Calculated properties

LaRh5Si2 [Immm] by r2SCAN -> atomic volume 16.1 Å3/atom
K2NaCuF6 [Fm-3m] by r2SCAN -> effective mass of electrons 4.70 m_0
Rh6In2C [P4/mmm] by r2SCAN -> ⟨V_Bader⟩(Rh) 15.6 Å^3, ⟨V_Bader⟩(In) 14.2 Å^3, ⟨V_Bader⟩(C) 6.9 Å^3
BaCdOS [P63mc] by r²SCAN+SOC -> r2SCAN band gap with spin-orbit coupling 2.39 eV
Sc3IrGa3Sn2 [P-62m] by r2SCAN -> Ir–Ga nearest-neighbor distance 2.61 Å, Sc–Ir nearest-neighbor distance 2.71 Å, Ga–Sn nearest-neighbor distance 2.78 Å
MnPuI6 [P-31m] by r²SCAN+U+rVV10 shifted to the HSE06 gap -> long-wavelength refractive index 2.38, optical dielectric constant 5.66, RI at 589 nm 2.23, double refraction at long wavelengths 0.258, birefringence (λ = 589 nm) 0.261, direct absorption onset at α = 1 μm⁻¹ 1.25 eV
Ba3Ga2Pb2 [Immm] by r2SCAN -> absorption cross section per unit volume of a small sphere in water from 400 to 700 nm 15 μm²/μm³, absorption cross section per unit volume of a small sphere in water from 700 to 1350 nm 4.3 μm²/μm³
SrEu2SbI3 [P4/mmm] by r²SCAN+rVV10 -> ⟨V_Bader⟩(Sr) 20.4 Å^3, ⟨V_Bader⟩(Eu) 22.8 Å^3, ⟨V_Bader⟩(Sb) 54.6 Å^3, ⟨V_Bader⟩(I) 52.5 Å^3